DFT results

Formula	Case	Theory	Remark	Result
Me-amd* + HCOOH* → HMe-amd* + HCOO* on the Ir(111) surface	HMe-amd: N,N'-dimethylacetamidine, Me-amd: N,N'-dimethylacetamidinate	harmonic transition-state theory on rev-vdW-DF2	this method missed its lab check on barriers	log₁₀(k1/s⁻¹), forward step, per site with θ = 1 for each adsorbed reactant, T = 200 °C 8.5; log₁₀(k1/s⁻¹), forward step, per site with θ = 1 for each adsorbed reactant, T = 300 °C 9.1; log₁₀(k1/s⁻¹), forward step, per site with θ = 1 for each adsorbed reactant, T = 400 °C 9.5; log10 kb (s⁻¹ per site, unit coverages) at 300 °C 7.6
decomposition of surface-bound SiH2Cl to surface-bound SiHCl and hydrogen adatom on Ru(0001)	-	harmonic transition-state theory on optB88-vdW//rev-vdW-DF2	the same calculation in rev-vdW-DF2 missed its lab check on barriers	log₁₀ of the forward rate constant kf (s⁻¹) at 200 °C 11.2; log₁₀ of the forward rate constant kf (s⁻¹) at 300 °C 11.6; log₁₀ of the forward rate constant kf (s⁻¹) at 400 °C 11.8; log10 kb (s⁻¹ per site, unit coverages) at 300 °C 9.8
reaction MoH2(EtCp)2* → MoH(EtCp)2* + H* on Mo(110)	-	harmonic transition-state theory on rev-vdW-DF2	this method missed its lab check on barriers; it probably has a faster way to split	log₁₀ of the forward rate constant kf (s⁻¹) at 200 °C 12.0; log₁₀ of the forward rate constant kf (s⁻¹) at 300 °C 12.3; log₁₀ of the forward rate constant kf (s⁻¹) at 400 °C 12.4; log10 kb (s⁻¹ per site, unit coverages) at 300 °C 10.1; log10 of the reactive sticking coefficient at 300 °C 0.0
the reaction CHNH2* → NH2* + CH* on Mo/N-terminated β-Mo2N(001)	-	harmonic transition-state theory on r²SCAN+rVV10//rev-vdW-DF2	the same calculation in rev-vdW-DF2 missed its lab check on barriers	log₁₀ of the forward rate constant kf (s⁻¹) at 200 °C 8.3; log₁₀ of the forward rate constant kf (s⁻¹) at 300 °C 9.2; log₁₀ of the forward rate constant kf (s⁻¹) at 400 °C 9.9; log10 kb (s⁻¹ per site, unit coverages) at 300 °C -2.7
the reaction SiBr2* → SiBr* + Br* on Si-terminated C54-TiSi2(111) precovered with 17.6 Si per nm²	1.36 nm² cell	harmonic transition-state theory on RPBE//rev-vdW-DF2	the surface itself rearranges; the layer rearranges into a lower form than its reference; the layer has a lower arrangement that the search missed; the barrier may be far too high, as the path may not begin at the reactant's lowest pose; the search may have missed a lower arrangement of the layer	log₁₀ of the forward rate constant kf (s⁻¹) at 200 °C 7.4; log₁₀ of the forward rate constant kf (s⁻¹) at 300 °C 8.3; log₁₀ of the forward rate constant kf (s⁻¹) at 400 °C 9.0; log10 kb (s⁻¹ per site, unit coverages) at 300 °C 7.0
elementary step COH* + * → OH* + C* on Rh(111)	-	harmonic transition-state theory on RPBE//rev-vdW-DF2	-	log₁₀ of the forward rate constant kf (s⁻¹) at 200 °C -6.2; log₁₀ of the forward rate constant kf (s⁻¹) at 300 °C -2.9; log₁₀ of the forward rate constant kf (s⁻¹) at 400 °C -0.6; log10 kb (s⁻¹ per site, unit coverages) at 300 °C 4.5
MoO(OH)Br2(a) → MoO2Br2(a) + H(a) on the Si-terminated (112) face of the tetragonal polymorph of MoSi2	-	harmonic transition-state theory on optB88-vdW//rev-vdW-DF2	the same calculation in rev-vdW-DF2 missed its lab check on barriers; the surface itself rearranges; the saddle is mainly another motion than the bond's breaking; further bonds break past the saddle	log₁₀ of the forward rate constant kf (s⁻¹) at 200 °C 2.6; log₁₀ of the forward rate constant kf (s⁻¹) at 300 °C 4.4; log₁₀ of the forward rate constant kf (s⁻¹) at 400 °C 5.8; log10 kb (s⁻¹ per site, unit coverages) at 300 °C 0.7